First-principles data

Q: What does DFT-PBEsol give for PtCoO2 (platinum cobalt oxide) (space group R-3m) (uniaxial strain ε = +3% along [0001])?
A: The DOS near E_F (about ±0.2 eV) is 0.298 states/eV per atom, the mean Fermi velocity ⟨v_F⟩ is 4.463 10⁵ m/s, the strain energy is 14.89 meV atom⁻¹ and the uniaxial stress (tension positive) is 15.43 GPa.